Simulation summary

According to r²SCAN+rVV10, the band of the skeletal bend at C bonded to three C and Ru (mixed with the skeletal bend at CH bonded to two C and Ru; the 3rd highest in wavenumber of 4 such; 2 modes per cell) at the reacting site after the step Ru(EtCp)2 → C14H17Ru* + H* (Ru(EtCp)2 dissociates at a C-H bond of an ethyl's CH3) on Ir(111) with fcc-site O at one-quarter-monolayer coverage in a (2×2) arrangement (1.0 nm² supercell) (remark: such values missed their lab check in r2SCAN+rVV10; the product may have lower forms) has a harmonic band position averaged over modes with intensities as weights of 598 1/cm and a vibrational wavenumber in the harmonic approximation with hydrogen exchanged for deuterium of 535 1/cm.

According to HSE, the nitrogen-tin pair (NGe–SnGe) in diamond-cubic Ge (Fd-3m, No. 227) (at the measured lattice, charge -1, Cs symmetry, local vibrational mode: the 2nd highest of 2) (remark: the structure may be metastable in r2SCAN) has a harmonic frequency calculated in the 64-atom host supercell with one k-point of 553 1/cm.

At the r²SCAN+rVV10 level, the band of the O-H stretch of weakly hydrogen-bonded OH bonded to Si (the lower in wavenumber of 2 such; 2 modes per cell) at the reacting site before the step O-HfCl3* + Me2NNH2 → O-HfCl2(NHNMe2)* + HCl (earlier: HfCl4 binds at O-H and loses Cl as HCl) on low-cristobalite SiO<sub>2</sub>(101) (single-silanol coverage: 4.9 nm⁻²) (1.6 nm² supercell) (remark: such values missed their lab check in r2SCAN+rVV10) shows a harmonic band position averaged over modes with intensities as weights of 3711 1/cm and a vibrational wavenumber in the harmonic approximation with hydrogen exchanged for deuterium of 2703 1/cm.

According to GGA-PBEsol, the band of the antisymmetric stretch of H bonded to Mo and Si (mixed with the symmetric stretch of H bonded to Mo and Si; 2 modes per cell) at the reacting site before the step SiH3* → SiH2* + H* (earlier: SiH4 dissociates at its bond to H) on bare (110)-oriented Mo (1.1 nm² supercell) (remark: such values missed their lab check in r2SCAN+rVV10) has a harmonic band position averaged over modes with intensities as weights of 904 1/cm.

At the GGA-PBEsol level, the band of the wag of NH2 bonded to Si (mixed with the motion of the slab's own bonds; 6 modes per cell) at the reacting site before the step N-H* + HfCl4 → N-HfCl3* + HCl on β-Si<sub>3</sub>N<sub>4</sub>(10-10) with 4.5 NH<sub>2</sub>/nm² and 4.5 NH/nm² (1.3 nm² supercell) (remark: such values missed their lab check in r2SCAN+rVV10; less sure, as it couples to atoms that were held) shows a harmonic band position averaged over modes with intensities as weights of 714 1/cm.

At the rev-vdW-DF2 level, the band of the torsion of OH bonded to Hf (mixed with the motion of the slab's own bonds; one mode per cell) at the reacting site before the step O-H* + SiCl4 → O-SiCl3* + HCl on hydroxylated (-111) face of monoclinic-phase HfO<sub>2</sub> with singly coordinated OH at 2.3 nm⁻² and bridging OH at 2.3 nm⁻² (1.3 nm² supercell) (remark: such values missed their lab check in r2SCAN+rVV10; less sure, as it couples to atoms that were held) shows a harmonic wavenumber of 544 1/cm.

At the rev-vdW-DF2 level, the band of the rock of CH2 bonded to two C (mixed with the rock of CH3 bonded to C; one mode per cell) at the reacting site after the step O-H* + Ru(EtCp)2 → O-Ru(EtCp)* + EtCpH on hydroxylated alpha-Al<sub>2</sub>O<sub>3</sub> (0001) carrying 15.3 × 10¹⁴ bridging OH/cm² (1.4 nm² supercell) (remark: such values missed their lab check in r2SCAN+rVV10; the product may have lower forms) shows a harmonic wavenumber of 766 1/cm.

According to rev-vdW-DF2, the band of the rock of CH3 bonded to Al (the lower in wavenumber of 2 such; 2 modes per cell) at the reacting site after the step Si-H* + AlMe3 → Si-AlMe2* + CH4 on H-saturated Si(100)-2×1 (two H per dimer, one on each Si) (1.2 nm² supercell) (remark: the product may have lower forms) has a harmonic band position averaged over modes with intensities as weights of 637 1/cm.

According to r²SCAN+rVV10, the band of the bend of OH bonded to Ga (the lower in wavenumber of 2 such; one mode per cell) at the reacting site after the step O-ZrCl3* + H2O → O-ZrCl2(OH)* + HCl (earlier: ZrCl4 binds at O-H and loses Cl as HCl) on amorphous InGaZnO<sub>4</sub> surface with 6.9 OH groups per nm² (1.2 nm² supercell) (remark: such values missed their lab check in r2SCAN+rVV10; one small patch, and a learned potential made the glass; other bonds also changed, which the equation doesn't show; the product may have lower forms) has a harmonic wavenumber of 819 1/cm and a vibrational wavenumber in the harmonic approximation with hydrogen exchanged for deuterium of 591 1/cm.

At the PBEsol at r²SCAN's lattice level, the aluminum-hafnium pair (AlY–HfY) in cubic Y<sub>2</sub>O<sub>3</sub> (charge -1, C1 symmetry, local vibrational mode: the 2nd highest of 2 found about its light atoms, mainly a stretch of O-Al) (remark: its lab check passed, but had no case like this) shows a harmonic wavenumber of 641 1/cm.

According to r²SCAN+rVV10, a gain peak (mostly the C-H stretch of CH bonded to two C and Ru) in the infrared difference spectrum (after less before, reacting groups only, field normal to the surface, 20 cm-1 line width) of the step RuCp2 → C10H9Ru* + H* (RuCp2 dissociates at a C-H bond of a ring) on bare (0001)-oriented Ru (1.0 nm² supercell) (remark: such values missed their lab check in r2SCAN+rVV10; the product may have lower forms) has a harmonic wavenumber of 3232 1/cm.

According to r²SCAN, the manganese-silicon pair (MnGa–SiGa) in wurtzite GaN (P6<sub>3</sub>mc, No. 186) (charge 0, Cs symmetry, local vibrational mode: the highest of 8, mainly a stretch of N-Si) has a harmonic wavenumber of 828 1/cm, a harmonic frequency with the defect's ²⁸Si replaced by ³⁰Si of 822 1/cm and a ν̃_harm (¹⁴N → ¹⁵N at an N 1.74 Å from the defect Si) of 809 1/cm.